{"formula": "SnCdSe₂", "sg": "P4/mmm, tetragonal", "case": "+1.2% uniaxial deformation along [001]", "xc": "DFT-PBEsol", "calculated band gap E_g [eV]": 0.00}
{"formula": "alpha-GeTe", "sg": "R3m", "experimental value": "optical gap 0.5 eV", "xc": "DFT-HSE06", "calculated band gap E_g [eV]": 0.64}
{"formula": "ScInTe₃", "case": "2D sheet", "xc": "DFT-PBE", "calculated band gap E_g [eV]": 0.49}
{"formula": "AuSbBr₄", "sg": "P2/m, monoclinic", "case": "under 1 GPa pressure", "xc": "DFT-HSE06", "calculated band gap E_g [eV]": 1.39}
{"formula": "Mo4S3Se5", "sg": "P3m1", "case": "P3m1 order with 15% unlike pairs", "xc": "DFT (LDA)", "calculated band gap E_g [eV]": 0.38}
{"formula": "ScSnSe₂I", "sg": "I4̄m2, tetragonal", "xc": "AM05", "calculated band gap E_g [eV]": 0.56}
{"formula": "Mg₃Si₂GeP₆", "sg": "P31m, trigonal", "xc": "LAK", "remark": "doubtful: so small a gap may close between the k-points", "calculated band gap E_g [eV]": 0.05}
{"formula": "t-hafnium oxide", "case": "under 9 GPa pressure", "experimental value": "HfO2 (phase not stated): band gap 6.0 eV (gate dielectric)", "xc": "GW (G₀W₀@PBE)", "calculated band gap E_g [eV]": 6.29}